Task: estimate the SevenNet-l3i5 (machine-learned potential) result for Pd2Pt2GeSi (space group #47).
Answer: G_VRH 28.16 GPa, modulus of elasticity (Hill average) 79.91 GPa, Poisson's ratio (Voigt–Reuss–Hill average) 0.419, longitudinal sound speed in the polycrystalline material 4.118 km/s, transverse sound velocity vt of the polycrystalline aggregate 1.539 km/s and Debye temperature ΘD from the average sound velocity 204.7 K

Q: What does EAM (force field) give for Co2Pt2PdNi (space group C2/m)?
A: The G_VRH is 62.48 GPa and the modulus of elasticity (Hill average) is 171.2 GPa.

Task: estimate the rigid-ion Morse (force field) result for ScAlO3 (space group R3c).
Answer: G_VRH 106.2 GPa, modulus of elasticity (Hill average) 272.8 GPa, elastic stiffness c11 408.1 GPa, elastic stiffness c12 170.7 GPa, elastic stiffness c13 119.4 GPa and elastic stiffness c33 302.4 GPa
Measurements on ScAlO3 (perovskite, Pnma) find a shear modulus of 140 GPa (isotropic aggregate).

Task: estimate the EAM (force field) result for gold (Au).
Answer: G_VRH 27.54 GPa, modulus of elasticity (Hill average) 78.31 GPa, elastic stiffness c11 186.5 GPa, elastic stiffness c12 157.5 GPa, elastic stiffness c44 42.21 GPa and Poisson's ratio (Voigt–Reuss–Hill average) 0.422
As measured, it has a shear modulus of 28 GPa (hard), a Young's modulus of 80 GPa, a C11 of 186 GPa (fcc, single crystal, 298 K), a C12 of 157 GPa (single crystal, 298 K, adiabatic), a C44 of 42 GPa (fcc) and a Poisson's ratio of 0.43.

Q: What does MACE-MPA-0 (machine-learned potential) give for Al4P3Sb (space group #38) (on the lattice of Al4P3As)?
A: The G_VRH is 37.67 GPa, the modulus of elasticity (Hill average) is 101.5 GPa, the Poisson's ratio (Voigt–Reuss–Hill average) is 0.347, the longitudinal sound speed in the polycrystalline material is 7.146 km/s, the transverse sound velocity vt of the polycrystalline aggregate is 3.459 km/s and the Debye temperature ΘD from the average sound velocity is 417.8 K.

Q: What does SevenNet-l3i5 (machine-learned potential) give for CrHf3N4 (space group #221)?
A: The G_VRH is 94.73 GPa, the modulus of elasticity (Hill average) is 251.0 GPa, the elastic stiffness c11 is 434.6 GPa, the elastic stiffness c12 is 140.5 GPa, the elastic stiffness c44 is 70.05 GPa and the Poisson's ratio (Voigt–Reuss–Hill average) is 0.325.

Q: What does SevenNet-0 (machine-learned potential) give for Ba2RuNbO6 (space group Pmmm)?
A: The G_VRH is 69.00 GPa, the modulus of elasticity (Hill average) is 178.8 GPa, the Poisson's ratio (Voigt–Reuss–Hill average) is 0.296, the longitudinal sound speed in the polycrystalline material is 5.951 km/s, the transverse sound velocity vt of the polycrystalline aggregate is 3.204 km/s and the Debye temperature ΘD from the average sound velocity is 442.4 K.

Q: What does MACE-MPA-0 (machine-learned potential) give for Al8P7Sb (space group #160)?
A: The G_VRH is 39.77 GPa, the modulus of elasticity (Hill average) is 103.8 GPa, the elastic stiffness c11 is 151.3 GPa, the elastic stiffness c12 is 61.80 GPa, the elastic stiffness c13 is 53.25 GPa and the elastic stiffness c33 is 162.4 GPa.

Q: What does PET-OMAD-S+D3(BJ) (machine-learned potential) give for bismuth triiodide (BiI3) (space group #162)?
A: The G_VRH is 8.36 GPa, the modulus of elasticity (Hill average) is 21.57 GPa, the elastic stiffness c11 is 30.65 GPa, the elastic stiffness c12 is 10.54 GPa, the elastic stiffness c13 is 11.16 GPa and the elastic stiffness c33 is 26.64 GPa.

Task: estimate the SevenNet-0+D3(BJ) (machine-learned potential) result for ScGaO3 (space group #12).
Answer: G_VRH 59.32 GPa, modulus of elasticity (Hill average) 156.2 GPa, Poisson's ratio (Voigt–Reuss–Hill average) 0.317, longitudinal sound speed in the polycrystalline material 6.982 km/s, transverse sound velocity vt of the polycrystalline aggregate 3.617 km/s and Debye temperature ΘD from the average sound velocity 527.7 K

Q: What does EAM (force field) give for WMoAl10 (space group P312)?
A: The G_VRH is 20.62 GPa, the modulus of elasticity (Hill average) is 56.27 GPa, the elastic stiffness c11 is 106.8 GPa, the elastic stiffness c12 is 60.80 GPa, the elastic stiffness c13 is 45.21 GPa and the elastic stiffness c33 is 106.8 GPa.

Task: estimate the PET-OMat-S (machine-learned potential) result for Be2Cd5S7 (space group #160).
Answer: G_VRH 17.32 GPa, modulus of elasticity (Hill average) 47.23 GPa, elastic stiffness c11 72.12 GPa, elastic stiffness c12 46.93 GPa, elastic stiffness c13 41.99 GPa and elastic stiffness c33 125.2 GPa

Q: What does PBEsol+D3(BJ) give for Cd2HgTe3 (space group P3m1)?
A: The G_VRH is 12.59 GPa, the modulus of elasticity (Hill average) is 34.84 GPa, the elastic stiffness c11 is 72.54 GPa, the elastic stiffness c12 is 41.31 GPa and the elastic stiffness c13 is 37.52 GPa.

Q: What does PET-OMat-S (machine-learned potential) give for HfWO5 (space group Pm)?
A: The G_VRH is 62.49 GPa and the modulus of elasticity (Hill average) is 160.0 GPa.

Task: estimate the EAM (force field) result for Ta3W (space group #123).
Answer: G_VRH 82.46 GPa, modulus of elasticity (Hill average) 219.6 GPa, elastic stiffness c11 341.8 GPa, elastic stiffness c12 137.5 GPa, elastic stiffness c13 175.9 GPa and elastic stiffness c33 291.0 GPa

Task: estimate the optB88-vdW result for Cd3HgS3Se (space group #156).
Answer: G_VRH 13.88 GPa, modulus of elasticity (Hill average) 38.48 GPa, elastic stiffness c11 75.45 GPa, elastic stiffness c12 48.64 GPa, elastic stiffness c13 42.79 GPa and elastic stiffness c33 86.35 GPa